crystal & symmetry & method & static k value \\
\hline
GdCu$_{2}$O$_{4}$ & C2/c & r2SCAN and HSE06 & 12.5 \\
Ag$_{2}$CdSiS$_{4}$ & Pmn2$_{1}$ & r2SCAN & 8.8 \\
ZnMnGeO$_{4}$ & Pnma & r2SCAN+U and PBEsol+U & 10.8 \\
InRhF$_{6}$ & R$\bar{3}$ & r2SCAN & 5.3 \\
Li$_{2}$PtF$_{6}$ & P4$_{2}$/mnm & r2SCAN & 5.7 \\
SrCaCuF$_{6}$ & P$\bar{3}$1c & r2SCAN and HSE06 & 8.0 \\
GaZrF$_{5}$ & P2$_{1}$/c & r2SCAN & 17.1 \\
SrYAgSeS$_{2}$ & Cmcm & r2SCAN & 17.8 \\
PN2H & P212121 & r2SCAN & 6.4 \\
LaMnF$_{5}$ & C2/c & r2SCAN+U and HSE06 & 9.1 \\
K$_{2}$CaV$_{2}$O$_{7}$ & P$\bar{1}$ & r2SCAN & 7.7 \\
Mo1 O4 P1 & Cmcm, No. 63 & r2SCAN+U and HSE06 & 6.9 \\